## Y2SiTe [R-3m]
HSE06 results
E_f: -1.28 eV/atom

## K2Fe4O7 [P-31m], temperature: 300, mass of: K, mass: 7.0
Boltzmann equation in the hybrid HSE06, with K's mass set to 7 results
remark: without scattering by spins
b-axis lattice thermal conductivity κ_lat at 300 K with mass substitution on one element (HSE06, phonon BTE): 5.67 W/m·K
c-axis κL at 300 K (HSE06, phonon BTE, one element's mass modified): 4.16 W/m·K